Relaxed structures from a DFT study of Si3Ge (P-4m2) with Ti on 2.08% of the Si sites (7.5×10²⁰ cm⁻³); ordered alloy, periodic array of neutral dopants, site beside 2 Si and 2 Ge, at the undoped r2SCAN lattice

They can include metastable forms, forms that only their symmetry keeps from distorting, and reference structures, such as a clean host or a free molecule. Many lattices were held, and may come from another functional.

A doped cell (16 Ge, 47 Si and 1 Ti atoms), relaxed in r2SCAN on the undoped crystal's lattice:
64
Lattice="0 0 -10.9852 7.7711 7.7711 5.4926 7.7711 -7.7711 -5.4926" pbc="T T T"
Ti 7.772 -5.826 -15.038
Si 5.812 -3.869 -12.358
Si 9.733 -3.87 -12.359
Ge 7.773 -7.763 -10.981
Ge 3.87 -3.866 -10.965
Ge 7.773 -3.887 -10.982
Si 7.772 -5.825 -9.582
Si 3.872 -1.921 -9.581
Si 7.772 -1.94 -9.586
Si 11.673 -1.921 -9.58
Si 3.927 1.945 -9.593
Si 7.772 1.946 -9.589
Si 11.617 1.945 -9.592
Si 5.818 -1.928 -8.256
Si 9.726 -1.928 -8.256
Si 5.829 -5.826 -8.248
Si 1.938 -1.931 -8.237
Si 13.607 -1.931 -8.236
Si 2.082 1.945 -8.155
Si 5.85 1.945 -8.242
Si 9.694 1.945 -8.242
Si 13.462 1.945 -8.155
Si 5.816 -3.872 -6.926
Si 9.728 -3.871 -6.926
Si 1.961 -0.011 -6.866
Si 5.83 0.002 -6.897
Si 9.714 0.002 -6.896
Si 13.583 -0.011 -6.866
Si 5.831 3.888 -6.897
Si 9.714 3.888 -6.897
Ge 7.772 -3.826 -5.565
Ge 3.89 -3.886 -5.504
Ge 3.903 -0.014 -5.473
Ge 7.772 0.011 -5.491
Ge 11.641 -0.014 -5.473
Ge 3.903 3.905 -5.473
Ge 7.772 3.88 -5.492
Si 3.902 -1.959 -4.089
Si 11.642 -1.96 -4.089
Si 7.772 -1.935 -4.096
Si 3.89 1.945 -4.092
Si 7.772 1.946 -4.087
Si 11.654 1.945 -4.091
Si 7.772 5.826 -4.097
Si 1.955 -1.953 -2.763
Si 1.945 1.945 -2.756
Si 5.836 -1.95 -2.744
Si 9.709 -1.95 -2.744
Si 5.83 1.945 -2.745
Si 9.714 1.945 -2.745
Si 1.958 -0.01 -1.434
Si 5.831 -0.002 -1.407
Si 9.714 -0.002 -1.407
Si 13.587 -0.01 -1.434
Si 5.831 3.891 -1.407
Si 9.714 3.892 -1.407
Ge 3.884 0.005 -0.011
Ge 7.772 0.002 -0.003
Ge 11.661 0.005 -0.011
Ge 3.884 3.885 -0.011
Ge 7.773 3.89 -0.004
Si 7.772 5.831 1.399
Si 5.818 5.818 2.729
Ge 7.772 7.716 5.419
